Computed values

Cs<sub>2</sub>AmCl<sub>6</sub> (I4/mmm); r2SCAN+rVV10 shifted to the HSE06 gap; refractive index at 589 nm (along c) 1.49
C2/m CuAl(11-2) on Pnma LaAsTe(101); r2SCAN+rVV10; interface dipole 0.59 eV
Sc<sub>4</sub>TiCo<sub>5</sub> (P4/mmm); r2SCAN + SOC; orbital moments (spins along c, Ti) -0.015 μB; orbital moments (spins along a, Ti) -0.017 μB
Hf5Fe4Ir (P4/mmm); r2SCAN + SOC; orbital moments (spins along b, Ir) 0.045 μB; orbital moments (spins along a, Ir) 0.029 μB
Cs3CrH6 (Fm-3m); r2SCAN + SOC; orbital moments (spins along [1 1 −1], Cr) -0.018 μB; orbital moments (spins along [1 −1 0], Cr) -0.018 μB
BiW4O12 (Fmmm); r2SCAN+U; net moment 0.00 μB/atom
CaCl2-type calcium dibromide (Pnnm), n-type conduction; HSE06 + SOC; Seebeck coefficient at 600 K (doping 1e+18 per cm³) -591 μV/K; Seebeck coefficient at 600 K (doping 1e+19 per cm³) -395 μV/K; Seebeck coefficient at 600 K (doping 1e+20 per cm³) -210 μV/K; Seebeck coefficient at 600 K (doping 1e+21 per cm³) -96 μV/K
C6H4Cl2N2Ni (Pnma); r2SCAN+rVV10; Neel temperature 13 K; mean field temperature 63 K; Curie Weiss temperature 61 K; fastest magnon speed 0.62 km/s; slowest magnon speed 0.26 km/s